Simulation summary

At the r2SCAN meta-GGA level, orthorhombic CrCoP(210) [Pnma] (outermost layer P, subsurface Cr) shows a work function of 4.7 eV. At the r2SCAN meta-GGA level, the (10-10) surface of Zr2Ta3Ir [P63/mmc] (ending in Zr2Ta over 2 Ta) shows a work function of 3.9 eV. According to r2SCAN meta-GGA, NASICON-type SrMo₂(PO₄)₃(10-14) (outermost layer O, subsurface O and Mo) has a work function of 5.0 eV. According to r2SCAN meta-GGA, orthorhombic La₃Pt₄Ga₄(100) [Immm] (outermost layer La₃Pt₄Ga₄, subsurface La₃Pt₄Ga₄) has a work function of 3.7 eV. At the r2SCAN meta-GGA level, the (001) surface of NiPd3Si4 [P21/m] (ending in Si over Pd, Pd, Si, Si and Ni) shows a work function of 4.7 eV. At the r2SCAN meta-GGA level, tetragonal Sr₂YRh₄Sn₃(101) [P-4m2] (outermost layer a half layer of Sr, subsurface YRh) shows a work function of 2.8 eV. At the r2SCAN meta-GGA level, the (100) surface of VCr2Ga [Ama2] (ending in Cr over VCrGa) shows a work function of 3.7 eV. According to r2SCAN meta-GGA, cubic GdMg₂(111) [Fd-3m] (outermost layer Gd, subsurface Mg) has a work function of 3.2 eV.